Relaxed structures from a DFT study of Zn substituting for Al at the Σ5 (310)[001] symmetric tilt grain boundary in θ-CuAl2

They can include metastable forms and reference structures, such as a clean host or a free molecule. Learned potentials proposed many of the starting structures, and made any amorphous part.

A slab (Al111Cu56Zn), relaxed in r2SCAN with the first 28 atoms held:
168
Lattice="9.5995 0 0 -2.3999 9.4891 0 0 0 38.23" pbc="T T F"
Cu -1.171 4.779 16.171
Cu 1.175 4.779 16.171
Cu 3.628 4.779 16.171
Cu 5.974 4.779 16.171
Al 2.402 2.585 16.505
Al 7.201 2.585 16.505
Al 0.002 8.845 16.641
Al 4.801 8.845 16.641
Al 0.002 6.408 18.136
Al 4.801 6.408 18.136
Cu 1.198 1.093 18.152
Cu 3.605 1.093 18.152
Cu 5.998 1.093 18.152
Cu 8.405 1.093 18.152
Al 0.002 3.423 18.158
Al 4.801 3.423 18.158
Al 2.402 5.254 18.166
Al 7.201 5.254 18.166
Al 2.402 8.339 18.163
Al 7.201 8.339 18.163
Al 0.002 8.835 19.67
Al 4.801 8.835 19.67
Al 2.402 2.576 19.808
Al 7.201 2.576 19.808
Cu -1.171 4.767 20.154
Cu 1.176 4.767 20.154
Cu 3.628 4.767 20.154
Cu 5.975 4.767 20.154
Al 2.411 0.142 6.518
Al 7.211 0.142 6.518
Al 0.01 6.917 6.59
Al 4.809 6.916 6.59
Cu -1.178 4.749 6.792
Cu 1.202 4.75 6.789
Cu 3.621 4.749 6.792
Cu 6.002 4.75 6.789
Al 2.412 8.762 7.139
Al 7.212 8.762 7.139
Al 0.011 2.618 7.184
Al 4.81 2.618 7.184
Al 2.409 3.215 8.347
Al 7.208 3.215 8.347
Al 2.413 6.342 8.287
Al 7.212 6.342 8.287
Cu 1.214 0.979 8.628
Cu 3.604 0.979 8.627
Cu 6.013 0.979 8.627
Cu 8.404 0.979 8.627
Al 0.016 5.065 9.021
Al 4.816 5.065 9.022
Al 0.011 8.248 8.976
Al 4.811 8.248 8.976
Al 0.004 2.604 10.166
Al 4.804 2.604 10.166
Al 2.41 8.93 10.276
Al 7.21 8.93 10.276
Cu -1.19 6.697 10.547
Cu 1.216 6.698 10.548
Cu 3.61 6.697 10.547
Cu 6.016 6.698 10.548
Al 2.411 4.451 10.758
Al 7.211 4.451 10.758
Al 2.406 1.225 10.88
Al 7.205 1.225 10.88
Al 0.007 5.127 12.143
Al 4.806 5.127 12.143
Al 0.008 8.324 12.115
Al 4.808 8.324 12.115
Cu 1.205 2.886 12.4
Cu 3.602 2.886 12.403
Cu 6.005 2.885 12.4
Cu 8.402 2.886 12.403
Al 0.004 0.638 12.688
Al 4.803 0.637 12.688
Al 2.411 6.974 12.778
Al 7.211 6.974 12.778
Al 2.4 4.54 13.942
Al 7.199 4.54 13.943
Al 2.402 1.351 14.064
Al 7.202 1.351 14.064
Cu -1.194 8.602 14.369
Cu 1.201 8.6 14.368
Cu 3.606 8.602 14.369
Cu 6.001 8.6 14.368
Al 0.002 6.339 14.54
Al 4.802 6.339 14.54
Al 0.003 3.156 14.627
Al 4.802 3.156 14.627
Al -0.001 0.771 15.909
Al 4.799 0.77 15.909
Al 2.401 6.984 15.893
Al 7.201 6.984 15.892
Al 0.001 0.749 20.407
Al 4.801 0.749 20.407
Al 2.4 6.972 20.434
Al 7.2 6.972 20.434
Al 0.004 3.139 21.677
Al 4.805 3.139 21.677
Al 0.001 6.321 21.791
Al 4.801 6.322 21.791
Cu -1.194 8.582 21.955
Cu 1.199 8.582 21.957
Cu 3.606 8.582 21.954
Cu 5.999 8.582 21.958
Al 2.403 1.329 22.242
Al 7.202 1.329 22.244
Al 2.401 4.532 22.381
Al 7.2 4.533 22.381
Al 0.005 0.619 23.629
Al 4.804 0.618 23.63
Al 2.407 6.956 23.564
Al 7.208 6.956 23.566
Cu 1.205 2.862 23.892
Cu 3.603 2.864 23.89
Cu 6.006 2.862 23.895
Cu 8.402 2.864 23.893
Al 0.004 5.112 24.183
Al 4.805 5.112 24.182
Al 0.004 8.303 24.218
Al 4.802 8.3 24.216
Al 2.408 1.225 25.438
Al 7.208 1.22 25.433
Al 2.405 4.434 25.523
Al 7.205 4.434 25.531
Cu -1.191 6.682 25.814
Cu 1.207 6.681 25.809
Cu 3.609 6.68 25.813
Cu 6.006 6.681 25.81
Al 0.007 2.609 26.125
Al 4.806 2.609 26.125
Al 2.405 8.919 26.056
Al 7.208 8.921 26.055
Al 0.008 5.022 27.34
Al 4.811 5.021 27.341
Al 0.013 8.234 27.458
Al 4.81 8.23 27.459
Cu 1.215 0.985 27.679
Cu 3.602 0.987 27.676
Cu 6.013 0.983 27.67
Cu 8.403 0.983 27.669
Al 2.405 3.227 27.923
Al 7.204 3.22 27.935
Al 2.407 6.38 28.049
Al 7.204 6.377 28.048
Al 0.003 2.534 29.239
Al 4.804 2.53 29.241
Al 2.41 8.84 29.187
Al 7.213 8.84 29.185
Cu -1.188 4.75 29.592
Cu 3.607 4.747 29.577
Cu 5.999 4.746 29.594
Cu 1.205 4.75 29.575
Al 7.205 0.644 29.933
Al 2.412 0.662 29.944
Al 0.014 6.981 29.865
Al 4.796 6.98 29.87
Al 7.206 6.407 31.011
Al 7.212 3.074 31.115
Al 2.404 6.364 31.055
Zn 2.408 3.044 31.168
Cu -1.2 8.534 31.412
Cu 1.22 8.522 31.413
Cu 3.594 8.521 31.417
Cu 6.017 8.535 31.413
Al 0.014 1.209 31.634
Al 4.806 1.201 31.635
Al 0.054 3.912 31.689
Al 4.769 3.907 31.689

A slab (Al111Cu56Zn), relaxed in r2SCAN with the first 28 atoms held:
168
Lattice="9.5995 0 0 -2.3999 9.4891 0 0 0 38.23" pbc="T T F"
Cu -1.171 4.779 16.171
Cu 1.175 4.779 16.171
Cu 3.628 4.779 16.171
Cu 5.974 4.779 16.171
Al 2.402 2.585 16.505
Al 7.201 2.585 16.505
Al 0.002 8.845 16.641
Al 4.801 8.845 16.641
Al 0.002 6.408 18.136
Al 4.801 6.408 18.136
Cu 1.198 1.093 18.152
Cu 3.605 1.093 18.152
Cu 5.998 1.093 18.152
Cu 8.405 1.093 18.152
Al 0.002 3.423 18.158
Al 4.801 3.423 18.158
Al 2.402 5.254 18.166
Al 7.201 5.254 18.166
Al 2.402 8.339 18.163
Al 7.201 8.339 18.163
Al 0.002 8.835 19.67
Al 4.801 8.835 19.67
Al 2.402 2.576 19.808
Al 7.201 2.576 19.808
Cu -1.171 4.767 20.154
Cu 1.176 4.767 20.154
Cu 3.628 4.767 20.154
Cu 5.975 4.767 20.154
Al 2.414 0.119 6.529
Al 7.21 0.151 6.534
Al 0.018 6.903 6.591
Al 4.804 6.936 6.587
Cu -1.181 4.746 6.798
Cu 1.205 4.739 6.794
Cu 3.625 4.775 6.792
Cu 6 4.782 6.791
Al 7.208 8.764 7.137
Al 0.007 2.622 7.204
Zn 4.813 2.642 7.212
Al 2.419 8.755 7.151
Al 2.442 3.193 8.312
Al 7.175 3.199 8.317
Al 2.411 6.338 8.298
Al 7.215 6.349 8.297
Cu 1.216 0.973 8.628
Cu 3.606 0.956 8.629
Cu 6.011 0.962 8.638
Cu 8.404 0.978 8.635
Al 0.016 5.06 9.025
Al 4.817 5.077 9.027
Al 0.009 8.231 8.978
Al 4.812 8.241 8.985
Al 0.007 2.601 10.164
Al 4.804 2.602 10.162
Al 2.407 8.92 10.279
Al 7.213 8.925 10.278
Cu -1.19 6.69 10.553
Cu 1.217 6.685 10.556
Cu 3.608 6.696 10.561
Cu 6.017 6.701 10.559
Al 2.418 4.439 10.743
Al 7.206 4.444 10.743
Al 2.407 1.22 10.877
Al 7.207 1.222 10.881
Al 0.007 5.124 12.147
Al 4.807 5.123 12.141
Al 0.008 8.32 12.116
Al 4.809 8.323 12.123
Cu 1.208 2.883 12.395
Cu 3.604 2.882 12.403
Cu 6.006 2.884 12.399
Cu 8.403 2.885 12.397
Al 0.005 0.637 12.689
Al 4.805 0.638 12.688
Al 2.411 6.974 12.784
Al 7.211 6.974 12.783
Al 2.4 4.535 13.942
Al 7.2 4.537 13.943
Al 2.403 1.351 14.065
Al 7.204 1.351 14.063
Cu -1.193 8.602 14.371
Cu 1.201 8.601 14.367
Cu 3.606 8.603 14.373
Cu 6.001 8.601 14.373
Al 0.003 6.338 14.541
Al 4.803 6.339 14.541
Al 0.003 3.155 14.626
Al 4.804 3.155 14.628
Al -0.001 0.771 15.909
Al 4.799 0.771 15.909
Al 2.401 6.984 15.893
Al 7.202 6.983 15.894
Al 0.001 0.748 20.407
Al 4.801 0.748 20.407
Al 2.401 6.972 20.434
Al 7.2 6.973 20.434
Al 0.005 3.139 21.677
Al 4.804 3.138 21.677
Al 0.002 6.321 21.791
Al 4.801 6.321 21.791
Cu -1.193 8.582 21.954
Cu 1.199 8.581 21.957
Cu 3.606 8.581 21.954
Cu 5.999 8.581 21.958
Al 2.404 1.328 22.244
Al 7.203 1.327 22.244
Al 2.401 4.531 22.381
Al 7.201 4.53 22.381
Al 0.005 0.617 23.631
Al 4.805 0.617 23.631
Al 2.408 6.955 23.565
Al 7.208 6.955 23.565
Cu 1.207 2.861 23.894
Cu 3.604 2.863 23.893
Cu 6.006 2.86 23.894
Cu 8.404 2.863 23.893
Al 0.006 5.108 24.183
Al 4.805 5.108 24.183
Al 0.004 8.299 24.217
Al 4.803 8.299 24.217
Al 2.41 1.219 25.433
Al 7.209 1.219 25.433
Al 2.407 4.425 25.536
Al 7.207 4.425 25.535
Cu -1.19 6.675 25.813
Cu 1.208 6.675 25.809
Cu 3.61 6.675 25.813
Cu 6.008 6.675 25.809
Al 0.008 2.603 26.124
Al 4.808 2.603 26.124
Al 2.409 8.914 26.051
Al 7.209 8.914 26.051
Al 0.011 5.013 27.339
Al 4.81 5.013 27.339
Al 0.013 8.229 27.452
Al 4.813 8.229 27.452
Cu 1.216 0.978 27.672
Cu 3.607 0.978 27.67
Cu 6.015 0.978 27.672
Cu 8.407 0.978 27.67
Al 2.408 3.212 27.943
Al 7.207 3.212 27.943
Al 2.407 6.377 28.048
Al 7.207 6.377 28.047
Al 0.008 2.527 29.245
Al 4.807 2.527 29.246
Al 2.414 8.836 29.191
Al 7.213 8.836 29.19
Cu -1.187 4.748 29.588
Cu 1.204 4.748 29.587
Cu 3.613 4.748 29.589
Cu 6.004 4.748 29.587
Al 2.411 0.63 29.932
Al 7.211 0.63 29.932
Al 0.007 6.982 29.866
Al 4.807 6.981 29.866
Al 2.407 6.386 31.032
Al 7.207 6.385 31.033
Al 2.413 3.051 31.089
Al 7.213 3.051 31.089
Cu -1.202 8.519 31.421
Cu 1.219 8.519 31.419
Cu 3.598 8.519 31.421
Cu 6.019 8.519 31.419
Al 0.007 1.197 31.63
Al 4.806 1.197 31.631
Al 0.014 3.916 31.704
Al 4.814 3.915 31.704

A slab (Al111Cu56Zn), relaxed in r2SCAN with the first 28 atoms held:
168
Lattice="9.5995 0 0 -2.3999 9.4891 0 0 0 38.23" pbc="T T F"
Cu -1.171 4.779 16.171
Cu 1.175 4.779 16.171
Cu 3.628 4.779 16.171
Cu 5.974 4.779 16.171
Al 2.402 2.585 16.505
Al 7.201 2.585 16.505
Al 0.002 8.845 16.641
Al 4.801 8.845 16.641
Al 0.002 6.408 18.136
Al 4.801 6.408 18.136
Cu 1.198 1.093 18.152
Cu 3.605 1.093 18.152
Cu 5.998 1.093 18.152
Cu 8.405 1.093 18.152
Al 0.002 3.423 18.158
Al 4.801 3.423 18.158
Al 2.402 5.254 18.166
Al 7.201 5.254 18.166
Al 2.402 8.339 18.163
Al 7.201 8.339 18.163
Al 0.002 8.835 19.67
Al 4.801 8.835 19.67
Al 2.402 2.576 19.808
Al 7.201 2.576 19.808
Cu -1.171 4.767 20.154
Cu 1.176 4.767 20.154
Cu 3.628 4.767 20.154
Cu 5.975 4.767 20.154
Al 2.412 0.142 6.518
Al 7.211 0.142 6.519
Al 0.009 6.917 6.59
Al 4.809 6.917 6.59
Cu -1.178 4.749 6.791
Cu 1.202 4.75 6.788
Cu 3.622 4.749 6.791
Cu 6.002 4.75 6.789
Al 2.413 8.763 7.141
Al 7.213 8.762 7.141
Al 0.011 2.617 7.183
Al 4.81 2.617 7.183
Al 2.409 3.215 8.347
Al 7.209 3.215 8.347
Al 2.413 6.342 8.287
Al 7.213 6.342 8.287
Cu 1.214 0.98 8.628
Cu 3.604 0.979 8.628
Cu 6.014 0.98 8.628
Cu 8.404 0.979 8.628
Al 0.017 5.065 9.021
Al 4.816 5.065 9.021
Al 0.011 8.248 8.977
Al 4.811 8.248 8.977
Al 0.004 2.604 10.166
Al 4.804 2.604 10.167
Al 2.411 8.93 10.276
Al 7.21 8.931 10.276
Cu -1.19 6.697 10.547
Cu 1.217 6.698 10.548
Cu 3.61 6.697 10.547
Cu 6.016 6.698 10.548
Al 2.412 4.451 10.758
Al 7.211 4.451 10.758
Al 2.406 1.226 10.881
Al 7.206 1.225 10.881
Al 0.007 5.128 12.143
Al 4.807 5.128 12.143
Al 0.008 8.323 12.115
Al 4.808 8.323 12.115
Cu 1.205 2.886 12.4
Cu 3.602 2.886 12.403
Cu 6.005 2.886 12.4
Cu 8.402 2.886 12.403
Al 0.004 0.638 12.688
Al 4.803 0.638 12.688
Al 2.412 6.975 12.778
Al 7.211 6.974 12.778
Al 2.4 4.54 13.942
Al 7.2 4.54 13.943
Al 2.402 1.351 14.064
Al 7.203 1.351 14.064
Cu -1.194 8.602 14.369
Cu 1.201 8.6 14.368
Cu 3.606 8.602 14.369
Cu 6.001 8.6 14.368
Al 0.002 6.339 14.54
Al 4.802 6.339 14.54
Al 0.003 3.156 14.627
Al 4.802 3.156 14.627
Al -0.001 0.771 15.908
Al 4.799 0.771 15.908
Al 2.401 6.984 15.893
Al 7.201 6.984 15.893
Al 0.001 0.75 20.406
Al 4.801 0.75 20.408
Al 2.401 6.972 20.434
Al 7.2 6.972 20.434
Al 0.005 3.138 21.678
Al 4.805 3.14 21.68
Al 0.002 6.322 21.79
Al 4.801 6.321 21.791
Cu -1.194 8.583 21.954
Cu 1.199 8.582 21.957
Cu 3.606 8.582 21.953
Cu 5.999 8.582 21.957
Al 2.403 1.329 22.245
Al 7.204 1.329 22.245
Al 2.402 4.53 22.382
Al 7.201 4.532 22.382
Al 0.006 0.618 23.631
Al 4.806 0.617 23.63
Al 2.408 6.954 23.562
Al 7.208 6.956 23.563
Cu 1.207 2.861 23.896
Cu 3.605 2.862 23.897
Cu 6.006 2.862 23.898
Cu 8.403 2.864 23.894
Al 0.007 5.109 24.181
Al 4.804 5.109 24.184
Al 0.004 8.297 24.217
Al 4.803 8.3 24.215
Al 2.409 1.218 25.435
Al 7.208 1.22 25.435
Al 2.409 4.425 25.539
Al 7.206 4.427 25.539
Cu -1.189 6.675 25.812
Cu 1.208 6.672 25.807
Cu 3.61 6.676 25.808
Cu 6.008 6.679 25.806
Al 0.007 2.606 26.127
Al 4.807 2.601 26.134
Al 2.405 8.912 26.051
Al 7.21 8.916 26.053
Al 0.011 5.014 27.343
Al 4.812 5.028 27.343
Al 4.81 8.235 27.446
Al 0.014 8.228 27.455
Cu 1.215 0.982 27.672
Cu 3.606 0.971 27.668
Cu 6.012 0.973 27.667
Cu 8.404 0.984 27.67
Al 2.421 3.214 27.949
Al 7.194 3.214 27.946
Al 2.404 6.379 28.044
Al 7.211 6.379 28.044
Al 0.007 2.531 29.24
Zn 4.805 2.579 29.205
Al 2.412 8.834 29.175
Al 7.211 8.833 29.184
Cu -1.187 4.748 29.589
Cu 1.206 4.749 29.592
Cu 3.612 4.781 29.586
Cu 6.006 4.777 29.581
Al 2.406 0.632 29.922
Al 7.212 0.636 29.921
Al 0.007 6.979 29.87
Al 4.808 6.999 29.86
Al 2.412 6.399 31.04
Al 7.203 6.383 31.044
Al 2.433 3.061 31.084
Al 7.195 3.063 31.087
Cu -1.202 8.519 31.416
Cu 1.221 8.536 31.408
Cu 3.595 8.544 31.41
Cu 6.018 8.524 31.417
Al 0.01 1.198 31.619
Al 4.802 1.237 31.555
Al 0.015 3.908 31.701
Al 4.815 3.966 31.686

A slab (Al111Cu56Zn), relaxed in r2SCAN with the first 28 atoms held:
168
Lattice="9.5995 0 0 -2.3999 9.4891 0 0 0 38.23" pbc="T T F"
Cu -1.171 4.779 16.171
Cu 1.175 4.779 16.171
Cu 3.628 4.779 16.171
Cu 5.974 4.779 16.171
Al 2.402 2.585 16.505
Al 7.201 2.585 16.505
Al 0.002 8.845 16.641
Al 4.801 8.845 16.641
Al 0.002 6.408 18.136
Al 4.801 6.408 18.136
Cu 1.198 1.093 18.152
Cu 3.605 1.093 18.152
Cu 5.998 1.093 18.152
Cu 8.405 1.093 18.152
Al 0.002 3.423 18.158
Al 4.801 3.423 18.158
Al 2.402 5.254 18.166
Al 7.201 5.254 18.166
Al 2.402 8.339 18.163
Al 7.201 8.339 18.163
Al 0.002 8.835 19.67
Al 4.801 8.835 19.67
Al 2.402 2.576 19.808
Al 7.201 2.576 19.808
Cu -1.171 4.767 20.154
Cu 1.176 4.767 20.154
Cu 3.628 4.767 20.154
Cu 5.975 4.767 20.154
Al 2.425 0.121 6.523
Al 7.192 0.12 6.521
Al 0.031 6.9 6.605
Al 4.776 6.897 6.609
Cu -1.178 4.746 6.798
Cu 1.201 4.72 6.762
Cu 3.619 4.712 6.763
Cu 5.994 4.743 6.794
Al 7.21 8.754 7.14
Al 0.006 2.615 7.194
Al 4.813 2.592 7.166
Al 2.41 8.697 7.184
Al 2.411 3.203 8.336
Al 7.201 3.209 8.345
Zn 2.411 6.307 8.285
Al 7.209 6.332 8.287
Cu 1.212 0.97 8.625
Cu 3.606 0.966 8.628
Cu 6.01 0.966 8.63
Cu 8.401 0.97 8.627
Al 0.039 5.069 9.015
Al 4.788 5.065 9.015
Al 0.006 8.242 8.989
Al 4.81 8.244 8.99
Al 0.006 2.605 10.16
Al 4.803 2.602 10.159
Al 2.408 8.93 10.295
Al 7.209 8.925 10.278
Cu -1.192 6.689 10.546
Cu 6.014 6.689 10.546
Cu 1.216 6.699 10.558
Cu 3.607 6.7 10.557
Al 7.21 4.444 10.748
Al 2.413 4.453 10.748
Al 2.406 1.227 10.877
Al 7.206 1.223 10.88
Al 0.007 5.123 12.137
Al 4.806 5.124 12.137
Al 0.007 8.324 12.113
Al 4.808 8.32 12.116
Cu 1.208 2.884 12.396
Cu 3.603 2.886 12.4
Cu 6.006 2.885 12.396
Cu 8.403 2.883 12.399
Al 0.005 0.636 12.688
Al 4.805 0.643 12.695
Al 2.41 6.972 12.782
Al 7.211 6.973 12.776
Al 2.4 4.535 13.943
Al 7.2 4.536 13.942
Al 2.403 1.351 14.065
Al 7.205 1.352 14.066
Cu -1.193 8.6 14.368
Cu 1.201 8.599 14.367
Cu 3.607 8.601 14.37
Cu 6.002 8.598 14.368
Al 0.003 6.337 14.539
Al 4.803 6.337 14.539
Al 0.003 3.154 14.626
Al 4.804 3.154 14.626
Al -0.001 0.77 15.908
Al 4.799 0.77 15.908
Al 2.402 6.983 15.893
Al 7.202 6.983 15.894
Al 0.001 0.75 20.408
Al 4.801 0.75 20.408
Al 2.4 6.973 20.436
Al 7.2 6.973 20.436
Al 0.005 3.14 21.679
Al 4.804 3.14 21.679
Al 0.001 6.322 21.792
Al 4.801 6.322 21.792
Cu -1.194 8.583 21.955
Cu 1.199 8.582 21.958
Cu 3.606 8.583 21.955
Cu 5.998 8.583 21.959
Al 2.403 1.329 22.246
Al 7.203 1.329 22.246
Al 2.401 4.533 22.383
Al 7.201 4.533 22.382
Al 0.005 0.619 23.633
Al 4.804 0.619 23.633
Al 2.408 6.958 23.567
Al 7.207 6.957 23.567
Cu 1.206 2.863 23.897
Cu 3.603 2.865 23.895
Cu 6.006 2.863 23.897
Cu 8.403 2.866 23.896
Al 0.005 5.111 24.186
Al 4.804 5.111 24.186
Al 0.003 8.301 24.219
Al 4.802 8.301 24.219
Al 2.408 1.222 25.436
Al 7.208 1.222 25.436
Al 2.406 4.429 25.538
Al 7.206 4.429 25.538
Cu -1.191 6.679 25.816
Cu 1.207 6.679 25.812
Cu 3.609 6.679 25.816
Cu 6.007 6.679 25.812
Al 0.007 2.607 26.127
Al 4.806 2.607 26.127
Al 2.409 8.918 26.054
Al 7.208 8.918 26.055
Al 0.009 5.018 27.343
Al 4.809 5.018 27.343
Al 0.012 8.233 27.456
Al 4.811 8.233 27.456
Cu 1.214 0.982 27.676
Cu 3.606 0.982 27.674
Cu 6.014 0.982 27.676
Cu 8.405 0.982 27.674
Al 2.406 3.216 27.947
Al 7.206 3.217 27.947
Al 2.406 6.382 28.051
Al 7.206 6.381 28.051
Al 0.006 2.532 29.249
Al 4.806 2.532 29.249
Al 2.412 8.84 29.196
Al 7.212 8.841 29.196
Cu -1.188 4.753 29.593
Cu 1.203 4.753 29.592
Cu 3.612 4.753 29.593
Cu 6.002 4.753 29.592
Al 2.409 0.634 29.937
Al 7.209 0.634 29.937
Al 0.005 6.987 29.871
Al 4.805 6.987 29.871
Al 2.405 6.39 31.037
Al 7.205 6.39 31.038
Al 2.411 3.055 31.093
Al 7.211 3.056 31.094
Cu -1.204 8.524 31.427
Cu 1.217 8.523 31.426
Cu 3.596 8.524 31.427
Cu 6.017 8.523 31.426
Al 0.005 1.202 31.634
Al 4.804 1.202 31.634
Al 0.013 3.92 31.709
Al 4.812 3.92 31.709
